| crystal | symmetry | system | functional | remark | result |
|---|---|---|---|---|---|
| MnFePtNi | Pmm2 | +2% biaxial strain in the (010) plane | DFT (PBE) | doubtful | density of states within about 0.4 eV of the Fermi energy 0.935 states/eV per atom; maximum site-projected spin moment 3.539 Bohr magnetons; energy relative to the unstrained structure 4.256 meV atom⁻¹; mean biaxial stress (tension positive) 2.598 GPa |
| lithium tungsten oxide LiW₂O₄ | Fd-3m | under 9 GPa pressure | DFT (PBE) | - | density of states within about 0.4 eV of the Fermi energy 0.370 states/eV per atom |
| hafnium niobium oxide HfNb₃O₈ | Immm | - | SCAN | - | density of states within about 0.4 eV of the Fermi energy 0.427 states/eV per atom |
| tungsten molybdenum nitride WMoN₂ | Cm | - | DFT (PBE) | - | density of states within about 0.4 eV of the Fermi energy 0.397 states/eV per atom |
| S₄Te₄TiW₃ | Pm | - | r2SCAN meta-GGA | - | density of states within about 0.4 eV of the Fermi energy 0.416 states/eV per atom |
| AlC₂Ta₃ MAX phase | - | - | r2SCAN meta-GGA | - | density of states within about 0.4 eV of the Fermi energy 0.173 states/eV per atom |
| tin lead silicide Sn₄Pb₉Si₃ | P3m1 | - | DFT (PBE) | - | density of states within about 0.4 eV of the Fermi energy 0.328 states/eV per atom |
| MoReS₃Se | P-6m2 | +3% equibiaxial strain in (0001), other strain components zero | PBE+D3(BJ) | - | density of states within about 0.4 eV of the Fermi energy 0.504 states/eV per atom; energy relative to the unstrained structure 19.17 meV atom⁻¹; mean biaxial stress (tension positive) 4.991 GPa |
| MnFe7B4 | Cmm2 | - | revPBE | - | density of states within about 0.4 eV of the Fermi energy 0.852 states/eV per atom; spin polarization ratio near the Fermi energy -2.34 %; maximum site-projected spin moment 1.824 Bohr magnetons |
| TaCrN2 | P-6 | - | DFT (PBEsol) | - | density of states within about 0.4 eV of the Fermi energy 0.503 states/eV per atom; spin polarization ratio near the Fermi energy 56.23 %; maximum site-projected spin moment 1.471 Bohr magnetons |
| copper indium oxide CuIn₅O₈ | F-43m | under uniaxial strain of +1.5% in the [001] direction | DFT (PBEsol) | - | density of states within about 0.4 eV of the Fermi energy 0.216 states/eV per atom |
| Sc-Cd compound ScCd₂ | I4₁/amd | - | DFT-LDA | - | density of states within about 0.4 eV of the Fermi energy 0.847 states/eV per atom |